Tl2CrZr2S6 (C2/m) / hybrid DFT (HSE06) / computed band-gap energy: 0.92 eV
triclinic NiCoZr2 (P-1) / DFT (r2SCAN) / worst-axis resistivity scaling figure of merit ρ_0 × λ: 14.0 ×10⁻¹⁶ Ω m²
Na2CdUS4 (P2/m) / DFT (r2SCAN) / magnetization M: 0.25 μB/atom
triclinic C17H13ClO6 (P-1) / r²SCAN+rVV10 / V/N: 9.2 Å^3/atom
tetragonal CoScC2 (P4/nmm) / DFT (r2SCAN) / interband ε_2 at 3 eV: 11 / interband ε_2 at 5 eV: 8.9
tetragonal Zn5Au4Ta (P4/mmm) / DFT (r2SCAN) / reflectance at a wavelength of 450 nm: 63 % / reflectance at a wavelength of 550 nm: 62 % / reflectance at a wavelength of 633 nm: 62 % / reflectance at a wavelength of 650 nm: 63 %
monoclinic Cr2Sc2Ge2C (C2/m) / DFT (r2SCAN) / average QTAIM atomic volume of Sc: 11.1 Å^3 / average QTAIM atomic volume of Cr: 12.1 Å^3 / average QTAIM atomic volume of Ge: 22.8 Å^3 / average QTAIM atomic volume of C: 15.0 Å^3
orthorhombic C6H7O2P (Pna21) / hybrid DFT (HSE06) / computed minimum direct band gap: 5.05 eV / bandgap calculated with spin–orbit coupling (SOC): 5.03 eV